{"formula": "bare Cu(111) versus hydroxylated monoclinic HfO2(-111), with 2.3 terminal OH and 2.3 bridging OH per nm²", "case": "initial uptake of tetrakis(ethylmethylamido)hafnium with no inhibitor, p_precursor = 10 Pa", "xc": "transition-state theory on r²SCAN+rVV10 (no better than guessing on published processes)", "remark": "this method missed its lab check on sticking probabilities; first steps on ideal surfaces, not a film's selectivity; this approach missed its lab check on selectivity; uptake on Cu(111) may be too high", "log10 of the uptake rate on Cu(111) over that on crystalline HfO2 (150 °C)": 0.0, "log10 of the uptake rate on Cu(111) over that on crystalline HfO2 (250 °C)": 0.0, "log10 of the uptake rate on Cu(111) over that on crystalline HfO2 (350 °C)": 0.0}